Formula  Case  Method  Remark  Result
pristine W(110)  tetrakis(dimethylamido)hafnium adsorbed on a full inhibitor layer of 1-octanethiol (bound by OctSH → C8H17S* + ½ H2; 6.1 per nm²), 1.48 nm² cell, gas at 10 Pa  transition-state theory on rev-vdW-DF2//r2SCAN+rVV10  not checked against measurements; with estimated vibrations  log10 of the equilibrium fractional coverage by the intact molecule, ignoring reactions (250 °C) -11.9
amorphous HfO2 with 6.7 OH per nm²  tris(methylcyclopentadienyl)yttrium adsorbed on a full inhibitor layer of (dimethylamino)trimethylsilane (bound by SiMe3(NMe2) + H* → SiC3H9* + C2H7N; 2.5 per nm²), 1.19 nm² cell  transition-state theory on ωB97M-V//r2SCAN+rVV10  not checked against measurements; one patch of a glass that a learned potential made; with estimated vibrations  Arrhenius activation energy of molecular desorption (250 °C) 0.96 eV; log10 of the rate constant of molecular desorption in s⁻¹ (150 °C) 6.7; log10 of the rate constant of molecular desorption in s⁻¹ (250 °C) 8.9; log10 of the rate constant of molecular desorption in s⁻¹ (350 °C) 10.4
Si(100)-(2×1), with one H on each dimer atom, carrying the product of Si-H* + RuCp2 → Si-Ru(C5H5)* + CpH  H2 adsorbed, 1.18 nm² cell  rev-vdW-DF2//r2SCAN+rVV10  not checked against measurements  molecular adsorption energy (negative if bound) -0.04 eV
pristine Mo(110)  reaction [C6H5N]H* + InCp → [C6H5N]In* + CpH (InCp = (cyclopentadienyl)indium) at a full inhibitor layer of aniline (bound by aniline → C6H6N* + ½ H2; 2.6 per nm²), 1.54 nm² cell  r2SCAN+rVV10  not checked against measurements  reaction energy (from the separated reactants to the adsorbed products) 0.39 eV; reaction energy (from the separated reactants to the separated products) 0.92 eV
clean (100) surface of TiN  MoO2Cl2 adsorbed on a full inhibitor layer of butanethiol (bound by BuSH → C4H9S* + ½ H2; 5.6 per nm²), 1.78 nm² cell, gas at 10 Pa  transition-state theory on rev-vdW-DF2//r2SCAN+rVV10  not checked against measurements; the reference layer relaxed to a lower form; with estimated vibrations  log10 of the equilibrium fractional coverage by the intact molecule, ignoring reactions (400 °C) -11.0
pristine Ru(10-10)  reaction HfCl4 → HfCl4* (between the inhibitors) at a full inhibitor layer of (dimethylamino)trimethylsilane (bound by SiMe3(NMe2) → SiC5H14N* + ½ H2; 2.2 per nm²), 0.92 nm² cell  optB88-vdW//r2SCAN+rVV10  not checked against measurements; its electronic state is in doubt; r2SCAN+rVV10's magnetism here may be an artefact  reaction energy (from the separated reactants to the adsorbed products) -2.13 eV
Co native oxide surface model: wurtzite CoO(0001), 5.7 OH/nm², all bridging  reaction Ru(PhEt)(Et-chd) → C16H21Ru* + H* (by C-H scission, and then H2O leaves to the gas, taking the surface's OH with it; Ru(PhEt)(Et-chd) = (1-ethyl-1,4-cyclohexadiene)(ethylbenzene)ruthenium), 1.40 nm² cell, gas at 10 Pa  transition-state theory on optB88-vdW//r2SCAN+rVV10  r2SCAN+rVV10 missed its lab check on sticking probabilities; a lower path may exist; an upper limit; crowded by its periodic images; this method nearly closes the oxide's gap; with estimated vibrations  log10 of the net rate per site in s⁻¹, ignoring competing reactions (150 °C) -4.1; log10 of the net rate per site in s⁻¹, ignoring competing reactions (250 °C) -3.4; log10 of the net rate per site in s⁻¹, ignoring competing reactions (350 °C) -3.0; log10 of the net rate per site in s⁻¹, ignoring competing reactions (450 °C) -2.6
pristine Cu(111)  reaction Ru(EtCp)2 → C14H17Ru* + H* (by C-H scission; Ru(EtCp)2 = bis(ethylcyclopentadienyl)ruthenium) at a full inhibitor layer of p-toluidine (bound by toluidine → C7H8N* + ½ H2; 4.0 per nm²), 1.48 nm² cell  rev-vdW-DF2//r2SCAN+rVV10  not checked against measurements  transition-state energy (relative to the separated reactants) 2.16 eV; activation barrier (from the adsorbed state) 2.72 eV; shift of the transition-state energy by the inhibitor (inhibited less uninhibited surface, each at its best site) 1.82 eV; reaction energy (from the separated reactants to the adsorbed products) 1.56 eV